Within r²SCAN, Np3Rh4P4 (#71) is found to have a D(EF) of 0.54 per eV per atom.
Within r2SCAN+rVV10, hafnium disulfide (#166) is found to have a VB1–VB2 splitting of 0.00 eV.
In4SbTe3 (#139) was studied in r2SCAN+rVV10, where its ε2^inter(3 eV) equals 14 and its ε2^inter(5 eV) equals 6.3.
Within r²SCAN, Zr4Al11Si (#47) is found to have an elastic constant C44 of 86.9 GPa, an elastic constant C55 of 86.8 GPa and an elastic constant C66 of 105 GPa.